Computed values

Within ωB97M-V//ωB97X-D3(BJ), the gas-phase dissociative electron attachment e⁻ + GeMe(vinyl) → GeMe⁻ + C2H3 (remark: not checked against measurements) is found to have a thermochemical threshold energy at 0 K of 2.47 eV.
A surface Ga atom (bonded to 3 As, and to Cl of the adsorbate; 0.3 Å below the adsorbate-free surface's top heavy atom) beside reacted HCl (split into Cl (on Ga) and H (on As)) on bare GaAs(110) (coverage 0.74 per nm²) was studied in PBEsol ΔSCF on r²SCAN+rVV10 geometries (remark: its lab check passed, but had no case like this; other products may be lower), where its core-level Ga 2p3/2 binding-energy shift (relative to the substrate's own line) equals -0.23 eV.
F_i migration in Ta [Im-3m] (rate-limiting transition state for 3D diffusion, F adjacent to 4 Ta) was studied in r2SCAN meta-GGA, where its Bader charge of F equals -0.87 e and its Bader volume of F equals 8.2 Å³.
The reaction BH3 → BH2* + H* (dissociative adsorption) on bare TiN(100) (1.16 nm² cell) was studied in r²SCAN+rVV10 (remark: not checked against measurements), where its adsorption energy before reaction (negative if bound) equals -2.53 eV and its reaction energy (from the separated reactants to the product) equals -1.39 eV.
Within r²SCAN ΔSCF on HSE06 geometries, an O atom (bonded to 2 Si at 1.62 Å with an angle of 121°; 5.1 Å into the amorphous SiO2 from the interface) in a stack of Si(110)–SiO2 interface (remark: atoms' shifts narrowly missed their lab check; one small model of the interface) is found to have a core-level O 1s binding-energy shift (relative to the mean line inside the amorphous SiO2) of -0.07 eV.
the Ga(CH2)(CH3)2 + CH4 abstraction channel of the gas-phase Ga(CH3)3 + CH3 reaction was studied in transition-state theory with Eckart tunneling on CCSD(T)//ωB97X-D3(BJ) (remark: this method's rates of abstraction were about tenfold off measurements; its basis overbinds saddles with such heavy atoms, so the barrier is probably too low), where its log10 of the rate constant in cm³ molecule⁻¹ s⁻¹ (100 °C, high-pressure limit) equals -18.2, its log10 of the rate constant in cm³ molecule⁻¹ s⁻¹ (200 °C, high-pressure limit) equals -17.1, its log10 of the rate constant in cm³ molecule⁻¹ s⁻¹ (300 °C, high-pressure limit) equals -16.3 and its log10 of the rate constant in cm³ molecule⁻¹ s⁻¹ (400 °C, high-pressure limit) equals -15.6.
the gas-phase dissociative electron attachment e⁻ + Sn(tBu)(NMe2) → Sn(tBu)⁻ + NMe2 was studied in ωB97M-V//ωB97X-D3(BJ) (remark: not checked against measurements), where its thermochemical threshold energy at 0 K equals 1.62 eV.
Within RPBE on rescaled r²SCAN geometries, a freestanding 1.39-nm-thick (110)-oriented thin film of Cu [Fm-3m] (11-layer slab) (remark: this method missed its lab check on elements' work functions) is found to have a work function of 4.13 eV.
Within DD-r²SCAN, H at an interstitial site (H_i) in baddeleyite (ZrO2) (net spin moment: 1 μB for charge 0, 0 μB for charge -1, metastable defect configuration for charge -1) (remark: one charge is never the lowest (negative U); a lower electronic state was found; the host also self-traps holes; such values missed their lab check) is found to have an emission width at 0 K (hole capture at charge -1) of 0.49 eV.
Within r2SCAN meta-GGA, a Li–vacancy defect pair (Li_Zn–V_O) in ZnGaInO4 [P2/m] (cation-ordered structure, lowest-energy configuration for each charge state) (remark: not checked against measurements) is found to have a relaxation volume (charge +1, Fermi level at the valence band top) of -1.0 Å³, a relaxation volume (charge +1, Fermi level at the conduction band bottom) of 2.2 Å³, a slope of the formation energy with tensile biaxial strain in the (001) plane (charge +1, Fermi level at the valence band top) of -6 meV/% and a slope of the formation energy with tensile strain under uniaxial stress along [100] (charge +1, Fermi level at the valence band top) of -14 meV/%.
Within r²SCAN-D4//ωB97X-D3(BJ), the gas-phase dissociative ionization e⁻ + GaMe(dmae) → Ga(dmae) + CH3⁺ + 2 e⁻ (dmae: 2-dimethylaminoethoxo) (remark: not checked against measurements) is found to have a thermochemical threshold energy at 0 K of 11.22 eV.
Within rev-vdW-DF2, NH3* → NH2* + H* on Pt(111) (remark: not checked against measurements) is found to have a reaction energy (each species adsorbed separately) of 0.56 eV.
Within LC-ωPBE, a threefold-coordinated Ga atom with one dangling bond and three N neighbours, near the interface between Al2O3 and Al0.25Ga0.75N(0001) (0.9 Å into the Al0.25Ga0.75N from interface 1, the Ga face, (0001), of Al0.25Ga0.75N against Al2O3, total charge 0, reaction: Ga• + H2 → Ga-H + H) (remark: one path at one site in one model; the end was held apart, and is no minimum; not checked against measurements) is found to have an energy of the final state relative to the neutral dangling bond alone and H2 in the gas of 1.38 eV.
the gas-phase dissociation SnCl2(py)⁺ → SnCl2⁺ + pyridine (py: pyridine) was studied in ωB97M-V//ωB97X-D3(BJ) (remark: not checked against measurements), where its dissociation energy at 0 K equals 2.75 eV.
the dissociation of adsorbed HI into adsorbed H and I on Si-terminated tetragonal WSi2(112) was studied in RPBE//rev-vdW-DF2, where its activation barrier from the adsorbed reactant equals 0.08 eV and its energy of the transition state relative to the gas-phase reactant equals 0.11 eV.
Within r²SCAN-D4/SMD//B3LYP-D4, the HF + SiH2(NH2)(NHSiH3) reaction yielding SiH2F(NH2) + SiH3(NH2) in water (in pure water, 1 M undissociated molecules, continuum solvation only) (remark: checked against only a few measurements; the continuum hydrates HF too weakly) is found to have a Gibbs energy of reaction at 25 °C of -81.6 kJ/mol.
Lu-substituted polar orthorhombic Hf0.5Zr0.5O2 with Lu on 6.25% of cation sites and 1.56% of the O sites vacant to compensate it (zero external stress, random alloy modelled by one Hf15Zr15Lu2O63 SQS) was studied in DFT (PBEsol) (remark: not checked against measurements), where its lattice constant a equals 5.248 Å, its lattice constant b equals 5.045 Å and its lattice constant c equals 5.079 Å.
TiO2 (anatase, 8 f.u.) with Ti partially replaced by 2 Y and 1 W (stress-free, lowest-energy arrangement identified) was studied in HSE06 on r²SCAN+rVV10 geometries (remark: the same calculation in r2SCAN+rVV10 missed its lab check; the anatase cell is partly reconstructed; these methods wrongly put other TiO2 phases below rutile), where its energy relative to the rutile phase equals -124.8 meV per formula unit.
the gas-phase reaction Ru(C2H5)Cp(CO)2 → RuHCp(CO)2 + C2H4 was studied in transition-state theory on r²SCAN-D4//PBE0-D3(BJ) with Lindemann falloff (remark: the same calculation in ωB97M-V missed its lab check on main-group rates; a bond opens before this saddle, over an unknown barrier), where its log10 of an upper bound on the rate constant in s⁻¹ (300 °C, in 100 Pa of N2) equals -4.5.
Within PBEsol + Boltzmann transport with a constant mean free path, PdZr [Cmcm] (r²SCAN geometry, a < c < b setting) (remark: the same calculation in r2SCAN missed its lab check; the lattice has imaginary phonons at 295 K in one or more functionals) is found to have an apparent carrier density from the size of the mean Hall coefficient at 295 K of 2.82 ×10²² cm⁻³ and a Hall mobility at 295 K per nm of mean free path of 1.31 cm²/(V s).
Within DFT (PBEsol), the band of the Ge-H stretch of GeH bonded to Ge and two Si (2 modes per cell) at the reacting site after the step Cl* + H* → HCl(g) (with one atom from each of two neighbouring top atoms that aren't dimerised (GeH-Cl and GeH-H); each site atom also has an outer H) on H/Si(001)-(2×1) (fully covered apart from the reacting sites) (cell area 2.4 nm²) (remark: not checked against measurements; the product may have lower forms; rough, from few k-points) is found to have an infrared intensity (per cell, summed over both in-plane directions) of 76 km/mol.
Within transition-state theory on r²SCAN+rVV10, the reaction toluidine → C7H8N* + H* (by C-H scission; toluidine = p-toluidine) on bare Ru(0001) surface (1.01 nm² slab cell, gas phase at 10 Pa) (remark: this method missed its lab check on sticking probabilities) is found to have a Arrhenius activation energy of the reaction from the adsorbed state (250 °C) of 0.72 eV, a log10 of the prefactor of the reaction from the adsorbed state in s⁻¹ (250 °C) of 13.2, a log10 of the rate constant of the reaction from the adsorbed state in s⁻¹ (250 °C) of 6.2, a log10 of the reverse rate constant in s⁻¹ (250 °C) of 6.3 and a log10 of the reaction probability per collision (250 °C) of 0.0.
Ta at an interstitial site (Ta_i) in β-MoSi2 [P6222] (each chemical potential set to the energy per atom of the pure element) was studied in rev-vdW-DF2 with HSE06 band edges (remark: an unsure finite-size correction; a lower state may be missing; the guest may have taken a host atom's site; not checked against measurements), where its formation energy with Fermi level in mid gap equals 8.37 eV and its most stable charge with Fermi level in mid gap equals -1 e.
Within PBE0-D3(BJ)//ωB97X-D3(BJ), gaseous ZnMe(dmp) (name: (3-dimethylaminopropyl)(methyl)zinc) (remark: not checked against measurements) is found to have a vertical ionization energy of 7.96 eV and an adiabatic ionization energy of 7.06 eV.
C on Si's site in alpha-quartz SiO2 [P3221] (in its lowest form at each charge) was studied in DD-r²SCAN (remark: the supercell may bias an open shell's anisotropy; not checked against measurements), where its lowest principal value of the elastic dipole (positive if it expands the crystal) (charge +1, Fermi level at the valence band top) equals -7.2 eV, its middle principal value of the elastic dipole (positive if it expands the crystal) (charge +1, Fermi level at the valence band top) equals -5.6 eV and its highest principal value of the elastic dipole (positive if it expands the crystal) (charge +1, Fermi level at the valence band top) equals 2.6 eV.
Within HSE06 hybrid DFT, an O–Si defect pair (O_N–Si_Al) in wurtzite AlN [P63mc] (lowest-energy structure taken separately for each charge) (remark: not checked against measurements) is found to have a lowest principal value of the elastic dipole (positive if it expands the crystal) (charge -1, Fermi level at the valence band top) of 0.3 eV, a middle principal value of the elastic dipole (positive if it expands the crystal) (charge -1, Fermi level at the valence band top) of 2.8 eV and a highest principal value of the elastic dipole (positive if it expands the crystal) (charge -1, Fermi level at the valence band top) of 10.3 eV.
Al9Co2Sr [P6/mmm] (r2SCAN-relaxed structure) was studied in PBEsol + Boltzmann transport with a constant relaxation time (remark: the same calculation in r2SCAN missed its lab check on Hall coefficients for a constant mean free path), where its ordinary weak-field Hall coefficient at 295 K (negative if electron-like) (field along a) equals 12.6 ×10⁻¹⁰ m³/C, its ordinary weak-field Hall coefficient at 295 K (negative if electron-like) (field along c) equals 9.62 ×10⁻¹⁰ m³/C and its ordinary weak-field Hall coefficient at 295 K (negative if electron-like) (averaged over directions) equals 11.6 ×10⁻¹⁰ m³/C.
Within r2SCAN meta-GGA, Y-substituted m-phase HfO2 (P21/c) with an Y cation fraction of 6.25% and a compensating O-vacancy fraction of 1.56% (lattice-matched to the polar phase's (111) plane under +3% biaxial strain, own minimum-energy orientation, cation disorder from a single Hf30Y2O63 SQS) (remark: not checked against measurements) is found to have a mean static permittivity (at fixed strain) of 18.8, a static permittivity normal to the film (at fixed strain, with its long axis at about 55° to the film's normal, its twofold axis at about 55° to the film's normal and the normal within its obtuse angle) of 18.7, a mean optical permittivity of 4.59, a lowest principal static permittivity (at fixed strain) of 15.5, a middle principal static permittivity (at fixed strain) of 19.3 and a highest principal static permittivity (at fixed strain) of 21.7.
The etch step (*N)2(*NH)SiF + H2O(g) → (*N)(*NH)SiF(OH) + *NH (H2O breaking the Si-N back bond (to *N)) on β-Si3N4(0001) with OH and NH coverages of 6.0 and 6.0 nm⁻² (1.50 nm² surface cell) was studied in r²SCAN+rVV10 (remark: the saddle covers only a later part of the step; the saddle may be that of another motion; the surface is metastable, as it has a lower form), where its Si-O distance at the transition state (a bond that the reaction forms) equals 1.75 Å, its N-H distance at the transition state (a bond that the reaction forms) equals 1.03 Å, its O-H distance at the transition state (a bond that the reaction breaks) equals 2.86 Å, its Si-N distance at the transition state (a bond that the reaction breaks) equals 1.93 Å and its lower bound on the transition state's imaginary frequency equals 411 cm-1.
cleavage of the Si–C bond in Si(OH)F2-CH3, a molecular model of low-k organosilicate glass, by the OH⁻ ion in water (associative pathway, 3 additional explicit waters, etchant concentration 1 mol/L) was studied in ωB97M-V/C-PCM//B3LYP-D4 (remark: this method missed its lab check; the change with temperature is unreliable), where its log10 of the Eyring rate per bond in s⁻¹ (80 °C, 1 mol/L of etchant) equals -9.1.
β-Ga2O3 (C2/m) with Sn on 8.33% of the Ga sites (3.2×10²¹ cm⁻³) (periodic array of neutral dopants, site beside 6 O, at the undoped r2SCAN lattice, site symmetry m, no spin-orbit coupling) was studied in r2SCAN meta-GGA (remark: not checked against measurements), where its number of free electrons per dopant equals 1.
Within r²SCAN+rVV10, lone Fe atom on a substrate-free pristine hexagonal bilayer SiO2 membrane (transition state for permeation through the layer) is found to have a distance from the sheet's mid-plane of 2.13 Å, a Bader charge of Fe of 0.26 e, a Hirshfeld moment of Fe of 3.55 μB, a net spin moment of 4 μB, a shortest Fe-O distance of 2.48 Å and a shortest Fe-Si distance of 2.98 Å.